| crystal | symmetry | case | method | remark | V/N [A^3/atom] |
|---|---|---|---|---|---|
| CH₃SiNO | Pnma | +2% isotropic strain within the (001) plane | CHGNet 0.3.0+D3(BJ) (machine-learned potential) | doubtful: it relaxed to a cell whose proportions differ from the given one's by over 8% | 14 |
| Ba₃La₆Fe₂Co | P-31m | - | DFT-HSE06 | - | 37 |
| Fe₃CoN₄ | P-43m | +1.5% isotropic strain within the (001) plane | OFR2 | - | 9 |
| CsNaI₂O₆ | Pm | - | DFT-PBEsol | - | 18 |
| Zr₃HfCN₃ | P4/mmm | - | vdW-DF2 | - | 13 |
| W₄Ni | I4/m | -2% isotropic strain within the (001) plane | MACE-MPA-0 (machine-learned potential) | - | 15 |
| Sr4ZnO5 | I4 | - | DFT-PBEsol | - | 16 |
| MgTiO₃ | R-3 | ordered R-3 structure with 62% unlike-atom pairs | DFT-PBEsol | - | 10 |